C in Al23Ga22B3N48 by HSE (32% exact exchange) -> formation energy relative to the unstrained binary compounds 121 meV per cation
(100) defect chalcopyrite zinc gallium sulfide surface by r2SCAN+rVV10 -> semilocal ionization energy 7.33 eV, electron affinity (semilocal DFT) 4.30 eV
mercuric tungstate (HgWO4) [C2/c], (111) surface by r2SCAN+rVV10 -> semilocal ionization energy 7.62 eV, electron affinity (semilocal DFT) 4.94 eV
Lu3O3SCl [R-3m], gap: HSE06, wavelength: 589, thickness: 500 by an independent-particle absorption spectrum (r2SCAN+rVV10, shifted to HSE06's gap) -> computed absorption onset relative to the band gap 0.59 eV, RI at 589 nm 2.13, birefringence Δn at 589 nm 0.016